According to PBEsol, PdNb₂Ti₃ in P4/mmm (remark: doubtful) has a 300 K lattice-scattering resistivity in the basal plane of 57.87 micro-ohm cm, a phonon-induced electrical resistivity in the c direction at 300 K of 197.2 micro-ohm cm, a λ_e-ph of 1.548 and an electronic mean free path ℓ at 300 K of 1.133 nm. At the r2SCAN level, GaV₄MgC₂ in P6̄m2 shows a 300 K lattice-scattering resistivity in the basal plane of 30.55 micro-ohm cm, a phonon-induced electrical resistivity in the c direction at 300 K of 176.7 micro-ohm cm, a λ_e-ph of 0.286 and an electronic mean free path ℓ at 300 K of 5.254 nm. At the r2SCAN level, AuTa₄C₂As in P6̄m2 shows a 300 K lattice-scattering resistivity in the basal plane of 24.06 micro-ohm cm, a phonon-induced electrical resistivity in the c direction at 300 K of 57.69 micro-ohm cm, a λ_e-ph of 0.302 and an electronic mean free path ℓ at 300 K of 7.994 nm. At the r2SCAN level, Zn₃Sc in P6₃/mmc shows a 300 K lattice-scattering resistivity in the basal plane of 24.23 micro-ohm cm, a phonon-induced electrical resistivity in the c direction at 300 K of 18.66 micro-ohm cm, a λ_e-ph of 0.394 and an electronic mean free path ℓ at 300 K of 6.544 nm.